{"compound": "NbMoAgAl5", "space_group": "Pmm2", "method": "PBEsol", "bulk modulus K [GPa]": 141}
{"compound": "Be1 Cd5 S5 Te1", "space_group": "P3m1", "method": "MACE-MPA-0 (machine-learned potential)", "bulk modulus K [GPa]": 50}
{"compound": "Cd1 Mg1 Te6 Zn4", "space_group": "Cm", "method": "MACE-MPA-0 (machine-learned potential)", "bulk modulus K [GPa]": 42}
{"compound": "Pt5Ni3", "space_group": "Cmmm", "method": "MACE-MPA-0 (machine-learned potential)", "bulk modulus K [GPa]": 230}
{"compound": "C1 Co1 La2 Pt1", "space_group": "P4/mmm", "system": "at the lattice parameters of La2CoAuC", "method": "MACE-MPA-0 (machine-learned potential)", "bulk modulus K [GPa]": 85}
{"compound": "Ca2LaPt2PdSn3", "space_group": "Amm2", "method": "r2SCAN", "bulk modulus K [GPa]": 87}
{"compound": "Ga4 Pt1 Sr2 Zn3", "space_group": "P-4m2", "method": "PBEsol", "bulk modulus K [GPa]": 67}
{"compound": "TiCdMg2", "space_group": "P4/mmm", "method": "BEEF-vdW", "remark": "doubtful: differences from other cells or methods may come from unequal k-meshes, smearings or other settings", "bulk modulus K [GPa]": 59}
{"compound": "Hg1 S1 Se1 Zn1", "space_group": "P6_3mc", "method": "PBEsol", "bulk modulus K [GPa]": 62}
{"compound": "TaIrCu4", "space_group": "F-43m", "method": "PBEsol", "bulk modulus K [GPa]": 238}
{"compound": "F2 Nb1 O1", "space_group": "P4/mmm", "method": "MACE-MPA-0 (machine-learned potential)", "bulk modulus K [GPa]": 114}
{"compound": "Nb6 Si1 W1", "space_group": "Pm-3", "method": "HSE06", "bulk modulus K [GPa]": 201}